Computed values

r2SCAN+rVV10//rev-vdW-DF2 run on Rh(C2H4)2Cp adsorbed on Rh(211) precovered with 7.9 O per nm², 1.78 nm² cell (remark: the same calculation in rev-vdW-DF2 missed its lab check on clean surfaces; the slab's lower magnetic state isn't used) finished: formation energy (against Rh(C2H4)2Cp(g)) = -1.46 eV, change in adsorption energy from the clean surface (positive if weaker) = 2.04 eV
r2SCAN+rVV10//rev-vdW-DF2 run on Co(CO)3(NO) on Si-terminated CoSi2(111) with 3.6 preadsorbed CO per nm², 1.12 nm² cell (remark: the same calculation in rev-vdW-DF2 missed its lab check on clean surfaces) finished: adsorption energy (negative if bound) = -0.83 eV
r2SCAN + T-matrix and Boltzmann transport run on β-Ga2O3, nickel in an interstitial position, charge +2, 2 unpaired electrons, no free-carrier scattering, 1e20 defects/cm³ (remark: this method missed its lab check on dopants that give free carriers; the defect's scattering is probably a little low; leaves out scattering by the defect's spin or reorientation; the longest shear waves are probably too slow) finished: mean phonon-defect scattering rate (1 THz) = 0.86 ns⁻¹
r2SCAN-D4//ωB97X-D3(BJ) run on gas-phase dissociative ionization e⁻ + NbCl5(NHMe2) → NbCl5⁺ + HNMe2 + 2 e⁻ (remark: not checked against measurements) finished: thermochemical threshold energy at 0 K = 11.14 eV
HSE06 at r2SCAN's lattice run on zinc-blende CdTe [F-43m], Na on Cd's site next to interstitial H, charge 0, C3v symmetry, local vibrational mode: the 2nd highest of 4, a bend or wag of H across its bond to Te, 2-fold degenerate finished: harmonic wavenumber (64-site cell, one k-point) = 398 cm-1
rev-vdW-DF2 run on reaction NH* + O* → OH* + N* on Al-terminated Ni2Al3(10-11) (remark: this method missed its lab check; a much lower path may exist) finished: activation barrier from the separately adsorbed reactants = 1.85 eV
LC-ωPBE-D3(BJ)/SMD//B3LYP-D4 run on HF-mediated Si–Ge bond scission in the SiGe model cluster SiH2(GeH3)-GeH3 in water, 1 further explicit water, etchant at 1 mol/L, associative path (remark: this method missed its lab check; ωB97M-V's barriers for Ge and SiGe are far above those from measured etch rates) finished: Gibbs energy barrier at 25 °C (largest rise from the reactants or any minimum reached first) = 153.2 kJ/mol, log10 of the Eyring rate per bond in s⁻¹ (25 °C, 1 mol/L of etchant) = -14.0
RPBE//rev-vdW-DF2 run on bond scission in N(CH3)2* yielding CH3NCH2* + H* on Al-terminated Al3Ta(110) after adsorption of an additional 17.2 Al atoms nm⁻², 1.4 nm² cell (remark: not checked against measurements; the surface itself rearranges) finished: reaction energy (each species adsorbed separately) = 0.98 eV
PBEsol on rescaled r2SCAN geometries run on GaN [P63mc], (10-10) cleavage through a layer of interstitial H, wurtzite structure, 6.04 H per nm² or 1 per primitive cell of the plane, neutral cell, cut between atomic planes 1.84 Å apart, with Ga and N outermost on both sides (remark: not checked against measurements; the guests shear the closed cell, which makes the changes in the works too low) finished: change in the rigid work of separation per H atom (from the pure crystal's) = -2.97 eV, peak traction (in rigid separation, estimated at r2SCAN's peak opening) = 18.1 GPa, relative change in the peak traction (from the pure crystal's, estimated at r2SCAN's peak opening) = -49.9 %
PBEsol on r2SCAN geometries run on ZrC [Fm-3m], iron diffusion via vacancies, on Zr's site, paired with a vacancy of Zr (remark: not checked against measurements; a lower path may be missing; activation energies built on it missed their lab check) finished: migration barrier (in all three dimensions) = 4.47 eV, top of the highest hop in which the guest moves (above the lowest guest-vacancy pair) = 4.47 eV
PBEsol on HSE06 geometries run on HfO2 [Pca21], hydrogen in an interstitial position next to titanium replacing hafnium, charge -2, spin 1/2, about C1 symmetry, nucleus: Hf with 7 O at 2.05 to 2.22 Å, 3.4 Å from the atom with the most spin (remark: the electron may be partly the host's own) finished: net spin on the atom (in its Voronoi cell) = 0.005 electrons
HSE run on N substituting for O, with extra H, close to the interface of amorphous Al2O3 with bixbyite-type In2O3(001), 2.5 Å into the bixbyite In2O3 from interface 1 (remark: one site in one model; includes a wider rearrangement of the stack; an unsure charge correction; the passivant doesn't stay bonded at the defect; its depth differs with its charge; not checked against measurements) finished: binding energy (positive if bound) relative to interstitial H 7.3 Å into the bixbyite In2O3 (Fermi level at the VBM of bixbyite In2O3) = 0.57 eV, binding energy (positive if bound) relative to interstitial H 7.3 Å into the bixbyite In2O3 (Fermi level at mid-gap of bixbyite In2O3) = 0.27 eV
rev-vdW-DF2//r2SCAN+rVV10 run on initially bare Cu2O(111), after adsorbing 2.4 HBr per nm², removal of one surface atom as CuBr(g), 1.24 nm² cell (remark: not checked against measurements; a rebuilt layer, which a real surface needn't reach; an upper bound; its electronic state is in doubt) finished: removal energy (at the easiest site found, with any ligands taken from the surface) = 2.65 eV
r2SCAN+rVV10 run on antipolar orthorhombic (Pbca) Hf0.5Zr0.5O2 with Ba on 6.25% of the cation sites and compensating vacancies on 3.12% of the O sites, clamped to the polar phase's (001) plane at 0% biaxial strain, in its own lowest orientation, one quasi-random Hf15Zr15Ba2O62 cell finished: effective coordination number of O = 3.2, mean bond length of O = 2.135 Å
DD-PBE0 on HSE06 geometries run on alpha-Al2O3, nitrogen replacing oxygen next to hafnium replacing aluminum, charge -1, spin 1/2, about C1 symmetry, nucleus: O with 3 Al at 1.79 to 1.99 Å and 1 Hf at 2.08 Å, 2.08 Å from the atom with the most spin finished: isotropic ¹⁷O hyperfine coupling a = 2.12 MHz, axial ¹⁷O hyperfine coupling b (A∥ = a + 2b) = -5.76 MHz, net spin on the atom (in its Voronoi cell) = 0.071 electrons
HSE run on interstitial C near the interface of SiO2 on the polar faces of 4H-SiC (model 3), 3.6 Å into the 4H-SiC from interface 2, the C face, (000-1), of 4H-SiC against SiO2, bonded to 1 C + 3 Si at charge +2, bonded to 1 C + 3 Si at charge -2 (remark: one site in one model) finished: net spin moment (charge state 0) = 0.00 μB, length of the C atom's shortest bond, to C (charge state 0) = 1.393 Å, intrinsic atomic orbital (IAO) charge of the C atom (charge state 0) = -0.81 e
r²SCAN run on amorphous 4:1:1 indium-gallium-zinc oxide, In atom (with a share of the trapped electrons; neighbours O at 2.10, 2.14 and 2.15 Å; nearest metal Zn at 2.63 Å; 2.47 Å from the defect) at interstitial H (charge -1; as a hydroxyl; nearest metals Zn at 2.4 Å, In at 2.5 Å, Zn at 2.7 Å, In at 2.8 Å and In at 3.0 Å) (remark: not checked against measurements; a learned potential made the glass; it may ionize in a larger cell; metals trap two of the electrons, and in HSE06 such forms are almost never as stable as charge +1; without the cell's charged background, about 0.2 eV higher per unit of positive charge; with the core hole its sign may differ) finished: initial-state In 1s binding-energy shift (relative to its element's mean in the defect-free film) = -0.09 eV, initial-state In 1s binding-energy shift (relative to the same atom without the defect) = 0.09 eV
HSE run on monoclinic ZrO2, carbon in an interstitial position, net spin 0 μB at charge +4 and 1 μB at charge +3, in a metastable form at charge +4 (remark: one charge is never the lowest (negative U); such values missed their lab check) finished: relaxation energy (charge +4, from the geometry of charge +3) = 2.22 eV, Huang Rhys factor (charge +4, from the geometry of charge +3) = 44, effective phonon energy (charge +4, along the +4/+3 configuration coordinate) = 47 meV, relaxation energy (charge +3, from the geometry of charge +4) = 1.78 eV, Huang Rhys factor (charge +3, from the geometry of charge +4) = 31, effective phonon energy (charge +3, along the +4/+3 configuration coordinate) = 55 meV
DD-RSH-CAM run on tetragonal PbTiO3 [P4mm], Rh on Ti's site (remark: a charge may not be stable) finished: highest stable charge = 3 e
GGA-PBEsol run on a 4-atom Zn cluster on Mo(110), lowest form found, unreacted with the surface (remark: the same calculation in r2SCAN+rVV10 missed its lab check) finished: binding energy per atom against isolated adatoms (positive if bound) = 0.19 eV, energy to detach one atom as an isolated adatom = 0.28 eV, energy per atom relative to the bulk metal = -0.43 eV, binding energy per atom against free atoms (positive if bound) = 2.01 eV, energy to split into adsorbed clusters of 2 and 2 atoms = 0.35 eV
r²SCAN run on Ru2Al3 [I4/mmm], Os2Al3-type structure, in shear on (010) along [100], other stresses relaxed (remark: past the first instability in r2SCAN) finished: distance between the Ru-Al neighbours that the load stretches most (at 35% shear strain) = 2.994 Å
r²SCAN run on amorphous gallium zinc oxide with an atomic Ga:Zn ratio of 2:1, O atom (neighbours Ga at 1.86 Å (which has 4 O), Zn at 2.01 Å (4 O), Zn at 2.06 Å (4 O), Zn at 2.15 Å (4 O); 2.42 Å from the defect) at an O vacancy (charge +2; the missing O was bonded to 2 Ga and 1 Zn; nearest metals Zn at 1.9 Å, Ga at 2.5 Å, Ga at 2.8 Å, Ga at 2.8 Å and Ga at 3.2 Å) (remark: not checked against measurements; a learned potential made the glass; without the cell's charged background, about 0.2 eV higher per unit of positive charge; with the core hole its sign may differ) finished: initial-state O 1s binding-energy shift (relative to its element's mean in the defect-free film) = 0.69 eV, initial-state O 1s binding-energy shift (relative to the same atom without the defect) = 0.55 eV
r2SCAN+rVV10 run on Q³ α-cristobalite SiO2(101) surface (4.9 SiOH nm⁻²), band of the O-H stretch of weakly hydrogen-bonded OH bonded to Si (one mode per cell) at the reacting site after the step O-HfI3* + H → O-HfI2* + HI (earlier: HfI4 binds at O-H and loses I as HI), 1.6 nm² cell (remark: such values missed their lab check in r2SCAN+rVV10; the product may have lower forms) finished: harmonic wavenumber = 3552 cm-1, harmonic wavenumber with D in place of H = 2588 cm-1
PBEsol on r2SCAN geometries run on Si0.5Ge0.5(100)-(2×1) with one H per dimer atom and 4.9 F per nm² substituted for H, recoil ejection of Ge from the surface, kick along the outward normal to the Ge atom, which has 2 Ge-Si and 1 Ge-Ge bonds to the surface and lies 2.62 Å below the highest atom, 1.22 nm² cell at 0 K (remark: not checked against measurements) finished: frozen-atom removal energy (to take neutral Ge far away with every atom frozen) = 5.81 eV